Calculated properties

* 4H-carborundum (P63mc), Cr_Si defect, 4H polytype, charge +1, spin 1/2, on the hexagonal site of Si, about C1 symmetry, nucleus: C with 1 Cr at 1.89 Å and 3 Si at 1.90 to 1.92 Å, 1.89 Å from the atom with the most spin, mean of 3 alike: DFT-HSE06 smallest-magnitude principal value of the ¹³C hyperfine tensor -23.8 MHz, A(¹³C) principal value (second largest in magnitude) -29.6 MHz, largest-magnitude principal value of the ¹³C hyperfine tensor -33.7 MHz, core-polarization contribution to the ¹³C isotropic hyperfine coupling constant 8.46 MHz
* C (carbon) (Fd-3m), F_C defect, charge -1, spin 1, about C3v symmetry, nucleus: C with 4 C at 1.52 to 1.55 Å, 2.33 Å from the atom with the most spin, mean of 3 alike: DFT-HSE06 smallest-magnitude principal value of the ¹³C hyperfine tensor 17.0 MHz, A(¹³C) principal value (second largest in magnitude) 17.1 MHz, largest-magnitude principal value of the ¹³C hyperfine tensor 22.9 MHz, core-polarization contribution to the ¹³C isotropic hyperfine coupling constant -1.60 MHz